| crystal | space group | case | functional | remark | CBM depth below vacuum [eV] |
|---|---|---|---|---|---|
| Gd5 La3 O12 | I2₁2₁2₁ | (011) surface, top layer GdO, then O, from the bulk band edges | HSE | - | 0.3 |
| YCrO4F | C2/m | (100) surface, ending in O over F and Cr, from the bulk band edges | HSE | - | 6.6 |
| Ni(VO)2(PO4)2 | P21/c | (010) surface, ending in P over NiO4, from the bulk band edges | HSE | - | 4.3 |
| NdPO4 | P6222 | (21-30) surface, ending in O (out of NdPO6) over O, NdP (out of Nd2P2O2), O, 3 O (out of NdPO6), O, O, Nd2P2O (out of Nd2P2O2) and O, from the bulk band edges | HSE | 4f levels left out | 1.6 |